First-principles data

amorphous In-Ga mixed oxide with a molar In-to-Ga ratio of 1:1, O atom (neighbours Ga at 1.89 Å (which has 4 O), Ga at 2.15 Å (5 O), In at 2.22 Å (5 O), In at 2.38 Å (4 O); 2.68 Å from the defect) at interstitial H (charge -1; as H on metal; nearest metals Ga at 1.7 Å, In at 1.8 Å, Ga at 2.7 Å, In at 3.1 Å and Ga at 3.3 Å) by HSE06 ΔSCF on r2SCAN geometries (remark: not checked against measurements; a learned potential made the glass; usually not the lowest form at this charge; includes a lasting rearrangement of the glass; without the cell's charged background, about 0.2 eV higher per unit of positive charge) -> core-electron binding energy shift ΔCEBE of O 1s from the O mean in the defect-free film 0.52 eV
amorphous In-Zn mixed oxide with a molar In-to-Zn ratio of 1:5, O atom (of a hydroxyl; neighbours Zn at 1.97 Å (which has 4 O), Zn at 2.01 Å (4 O), Zn at 2.02 Å (4 O); H at 1.032 Å; 1.03 Å from the defect) at interstitial H (charge +1; as a hydroxyl; nearest metals Zn at 2.3 Å, Zn at 2.3 Å, Zn at 2.6 Å, Zn at 2.6 Å and Zn at 2.7 Å) by LAK ΔSCF on r2SCAN geometries (remark: a learned potential made the glass; without the cell's charged background, about 0.2 eV higher per unit of positive charge) -> core-electron binding energy shift ΔCEBE of O 1s from the O mean in the defect-free film 1.12 eV